[r2SCAN meta-GGA] trigonal cobalt palladium antimonide (CoPdSb2) in P-3m1, (10-10) surface plane, d_slab = 10.3 Å: DOS within ~0.2 eV of E_F = 0.493 states/eV per atom
[MS0] monoclinic ordered In0.5Ga0.5N in Pc, Va_Ga⁰ center (site 1 of 2), 32-atom host supercell: total spin moment per cell = 3.001 μ_B, highest spin moment of any atom = 0.498 μ_B
[r2SCAN meta-GGA] tetragonal indium gallium nitride (In4Ga3N7) in I-4m2, C_N center (site 1 of 4), 7.14% C doping: calculated HOMO-LUMO gap = 0.000 eV
[PET-OMAD-S (machine-learned potential)] tetragonal sodium cadmium indium sulfide (NaCd2InS4) in I-42m: bulk modulus = 48 GPa
[HSE06 hybrid DFT] Cd6SSe4Te in C2, (100) surface, 19.4 Å film: specific surface energy = 0.31 J/m2
[DD-r2SCANH] HgZn3Te4 in Pmm2, neutral Te interstitial, 32-atom cell: calculated maximum gap around the Fermi energy = 1.517 eV, calculated HOMO-LUMO gap = 1.517 eV
[SOGGA11] YCuSnS3 in Ama2: hole effective mass m_h* harmonically averaged over directions = 0.696 mₑ, median optical transition energy E_med = 4.018 eV
[HSE06 hybrid DFT] hexagonal intermetallic Ca3Mg4 in P63/m, (0001) surface plane, d_slab = 10.9 Å (remark: doubtful): DOS within ~0.2 eV of E_F = 0.709 states/eV per atom
[r2SCAN meta-GGA] hexagonal intermetallic Zr5Ga4 in P63/mcm, Hf_Zr center (14-fold site), 1 of 20 replaced: DOS within ~0.4 eV of E_F = 0.843 states/eV per atom
[r2SCAN+rVV10] trigonal NbSn4S6Se4 in P3m1, Cl_S center (site 2 of 6), 1 of 24 replaced: DOS within ~0.4 eV of E_F = 0.237 states/eV per atom
[r2SCAN meta-GGA] InSn in I41/amd, (110) surface, 5.1 Å film: vacuum work function = 4.23 eV
[DFT (PBEsol)] Sc6ZnBi2 in P-62m: second-order elastic constant C33 = 100.3 GPa, second-order elastic constant C44 = 51.35 GPa, VRH Poisson's ratio = 0.247, polycrystalline P-wave velocity = 4.614 km s⁻¹, polycrystalline transverse sound velocity = 2.674 km s⁻¹, Debye temperature Θ_D from the average sound velocity = 311.9 K